First-principles data

* fluorine–platinum neutral-atom pair in isolation, lowest state found, E(AB) − E(A) − E(B): scalar-relativistic Hartree-Fock (remark: not checked against measurements; lacks spin-orbit coupling, which matters here) interaction energy (1.4 Å apart) 6.335 eV, interaction energy (1.5 Å apart) 2.589 eV, interaction energy (1.6 Å apart) 0.374 eV
* isolated system of two neutral nickel atoms, lowest state found, E(AB) − E(A) − E(B): scalar-relativistic CCSD(T) (remark: not checked against measurements) interaction energy (0.25 Å apart) 8304.3 eV, interaction energy (0.3 Å apart) 5371.9 eV, interaction energy (0.35 Å apart) 3670.1 eV, interaction energy (0.4 Å apart) 2524.7 eV, interaction energy (0.45 Å apart) 1721.7 eV, interaction energy (0.5 Å apart) 1199.5 eV
* an isolated pair of neutral He and Zr atoms, lowest electronic state found, relative to the separate atoms: scalar-relativistic MP2 (remark: not checked against measurements) interaction energy (0.07 Å apart) 9537.2 eV, interaction energy (0.1 Å apart) 5579.8 eV, interaction energy (0.125 Å apart) 3870.1 eV, interaction energy (0.15 Å apart) 2805.3 eV, interaction energy (0.2 Å apart) 1626.4 eV, interaction energy (0.25 Å apart) 1047.2 eV
* zirconium–niobium neutral-atom pair in isolation, lowest state found, E(AB) − E(A) − E(B): scalar-relativistic CCSD(T) (remark: not checked against measurements) interaction energy (0.5 Å apart) 2427.1 eV, interaction energy (0.6 Å apart) 1343.7 eV, interaction energy (0.7 Å apart) 807.0 eV, interaction energy (0.8 Å apart) 500.3 eV, interaction energy (0.9 Å apart) 309.7 eV, interaction energy (1 Å apart) 191.7 eV
* an isolated pair of neutral Cl and W atoms, lowest electronic state found, relative to the separate atoms: scalar-relativistic LDA (remark: not checked against measurements) interaction energy (0.3 Å apart) 7321.9 eV, interaction energy (0.35 Å apart) 4890.5 eV, interaction energy (0.4 Å apart) 3380.4 eV, interaction energy (0.45 Å apart) 2378.1 eV, interaction energy (0.5 Å apart) 1702.8 eV, interaction energy (0.6 Å apart) 932.7 eV
* beryllium–titanium neutral-atom pair in isolation, lowest state found, E(AB) − E(A) − E(B): scalar-relativistic ωB97M-V (remark: not checked against measurements) interaction energy (1.3 Å apart) 5.906 eV, interaction energy (1.4 Å apart) 4.421 eV, interaction energy (1.5 Å apart) 3.397 eV, interaction energy (1.6 Å apart) 2.588 eV, interaction energy (1.8 Å apart) 1.184 eV, interaction energy (2 Å apart) 0.594 eV
* silver–rhenium neutral-atom pair in isolation, lowest state found, E(AB) − E(A) − E(B): scalar-relativistic PBE0 (remark: not checked against measurements) interaction energy (0.9 Å apart) 415.9 eV, interaction energy (1 Å apart) 254.4 eV
* sodium–rubidium neutral-atom pair in isolation, lowest state found, E(AB) − E(A) − E(B): scalar-relativistic LDA (remark: not checked against measurements) interaction energy (3 Å apart) -0.602 eV
* iron–osmium neutral-atom pair in isolation, lowest state found, E(AB) − E(A) − E(B): scalar-relativistic LDA (remark: not checked against measurements; lacks spin-orbit coupling, which matters here) interaction energy (1.6 Å apart) -0.960 eV, interaction energy (1.8 Å apart) -4.170 eV, interaction energy (2 Å apart) -4.713 eV
* magnesium–ruthenium neutral-atom pair in isolation, lowest state found, E(AB) − E(A) − E(B): scalar-relativistic Hartree-Fock (remark: not checked against measurements) interaction energy (1.8 Å apart) 4.594 eV, interaction energy (2 Å apart) 2.215 eV, interaction energy (2.2 Å apart) 0.983 eV, interaction energy (2.4 Å apart) 0.384 eV
* titanium–cesium neutral-atom pair in isolation, lowest state found, E(AB) − E(A) − E(B): scalar-relativistic LDA (remark: not checked against measurements) interaction energy (1.3 Å apart) 54.06 eV, interaction energy (1.4 Å apart) 37.03 eV, interaction energy (1.5 Å apart) 25.08 eV, interaction energy (1.6 Å apart) 16.71 eV, interaction energy (1.8 Å apart) 6.980 eV, interaction energy (2 Å apart) 2.443 eV
* an isolated pair of neutral Ca and Hf atoms, lowest electronic state found, relative to the separate atoms: scalar-relativistic Hartree-Fock (remark: not checked against measurements; lacks spin-orbit coupling, which matters here) interaction energy (2.8 Å apart) 0.320 eV
* an isolated pair of neutral Ne and Cr atoms, lowest electronic state found, relative to the separate atoms: scalar-relativistic PBE0 (remark: not checked against measurements) interaction energy (0.125 Å apart) 11700.1 eV, interaction energy (0.15 Å apart) 8487.5 eV, interaction energy (0.2 Å apart) 4842.7 eV, interaction energy (0.25 Å apart) 3016.5 eV, interaction energy (0.3 Å apart) 2022.9 eV, interaction energy (0.35 Å apart) 1428.7 eV
* boron–sulfur neutral-atom pair in isolation, lowest state found, E(AB) − E(A) − E(B): scalar-relativistic CCSD(T) (remark: not checked against measurements) interaction energy (0.07 Å apart) 10364.9 eV, interaction energy (0.1 Å apart) 6155.4 eV, interaction energy (0.125 Å apart) 4332.0 eV, interaction energy (0.15 Å apart) 3210.3 eV, interaction energy (0.2 Å apart) 1959.4 eV, interaction energy (0.25 Å apart) 1293.4 eV
* an isolated pair of neutral Al and La atoms, lowest electronic state found, relative to the separate atoms: scalar-relativistic ωB97M-V (remark: not checked against measurements) interaction energy (2 Å apart) 1.676 eV, interaction energy (2.2 Å apart) -0.098 eV, interaction energy (2.4 Å apart) -0.780 eV
* rubidium–antimony neutral-atom pair in isolation, lowest state found, E(AB) − E(A) − E(B): scalar-relativistic PBE0 (remark: not checked against measurements) interaction energy (1.3 Å apart) 75.17 eV, interaction energy (1.4 Å apart) 52.20 eV, interaction energy (1.5 Å apart) 36.25 eV, interaction energy (1.6 Å apart) 25.19 eV, interaction energy (1.8 Å apart) 12.22 eV, interaction energy (2 Å apart) 5.985 eV